First-principles data

InS3Si (space group P-31m, trigonal) by PET-OMAD-S+D3(BJ) (machine-learned potential) -> volume 20 Å³ per atom
gold copper tin telluride Au2CuSnTe4 (space group I-42m, tetragonal), neutral gold-on-tin antisite defect, 32-atom supercell by PBEsol -> mean outward shift of the defect site's first shell of neighbours -0.144 Å, largest shift of a host atom 0.154 Å
GeIn2O7Si (space group Cm, monoclinic), neutral silicon-on-germanium antisite defect, 44 atoms per supercell, pure elements as reference by r²SCAN -> formation energy -3.7 eV
potassium rhodium selenide KRhSe2 (space group P-3m1, trigonal), (10-10) surface, d_slab = 13.2 Å by r²SCAN -> theoretical band gap 0.7 eV
Z-phase CrNNb, lead substitutional on niobium, on 1 of 8 sublattice sites by r2SCAN+SOC -> substitution energy 6.9 eV
lanthanum molybdenum oxide La2MoO6 (space group I41/acd, tetragonal), cobalt substitutional on molybdenum, on 1 of 4 sublattice sites by r²SCAN -> net spin moment of the cell 3 μB, largest spin moment on one atom 1.721 μB
hafnium titanium aluminum carbide Hf4Ti2Al3C3 (space group C2/c, monoclinic), neutral carbon vacancy (site 1 of 2), 24-atom supercell by vdW-DF3-opt1 -> density of states within about 0.4 eV of the Fermi level 0.481 states/eV per atom
MoSSe (space group Pmma), neutral S-on-Se antisite, 24-atom cell by PBEsol+DMFT -> largest lasting moment of a d shell in the paramagnet 0.083 μB, largest instantaneous moment of a d shell 1.743 μB
alpha-SnO (space group P4/nmm), Fe substituting for Sn, 1 in 16 by vdW-DF-cx -> density of states within about 0.4 eV of the Fermi level 0.082 states/eV per atom, spin polarisation near the Fermi level -43.88 %, net spin moment of the cell 4.002 μB, largest spin moment on one atom 3.504 μB
AsGa2In2P3 (space group P3m1, trigonal), (11-20) surface, d_slab = 10.1 Å by mBEEF (remark: doubtful: it includes the strain energy of another functional's geometry) -> surface energy 0.5 J/m²
Cs4F12Fe2KLi (space group R-3m, rhombohedral), manganese substitutional on iron, on 1 of 4 sublattice sites by HSE06 -> theoretical gap between filled and empty levels 3.753 eV, net spin moment of the cell 19 μB, largest spin moment on one atom 4.238 μB
gold silver fluoride AuAgF5 (space group C2/c, monoclinic), cadmium substitutional on silver, on 1 of 4 sublattice sites by LDA (remark: doubtful: a missing or small moment may come from starting with too little spin, or none) -> net spin moment of the cell 0.000 μB, largest spin moment on one atom 0.000 μB